Calculations on YAl2N3(110) surface (Cmc21, No. 36) (thickness t = 10.0 Å) with hybrid DFT (HSE06) yield a calculated minimum direct energy gap of 2.926 eV.

With DFT (r2SCAN), we obtain for ScSbSe2Te (R3m, No. 160) a calculated minimum direct energy gap of 0.700 eV.

With DFT-LDA, we obtain for Al4GeO8(001) surface (C2/m, No. 12) (thickness t = 15.1 Å) a calculated minimum direct energy gap of 2.111 eV.

Calculations on a (010) film of CsRbAu2Se2 (about 11 Å thick (on the ordered crystal's own axes), with Na for the outermost Rb) with HSE06@PBE yield a calculated minimum direct energy gap of 2.286 eV.

Calculations on ScInAl2N4(11-20) surface (P3m1, No. 156) (thickness t = 8.3 Å) with B3LYP yield a calculated minimum direct energy gap of 2.836 eV.

With DFT (r2SCAN), we obtain for ordered AlP0.4As0.6 (R3m, No. 160) a calculated minimum direct energy gap of 2.618 eV.

Calculations on the (110) surface of NaH (Fm-3m) (6.8 Å film) with r2SCAN+D3(BJ) yield a calculated minimum direct energy gap of 4.154 eV.

Calculations on the (110) surface of rock-salt CsF (Fm-3m) (8.5 Å film) with RPBE yield a calculated minimum direct energy gap of 4.148 eV.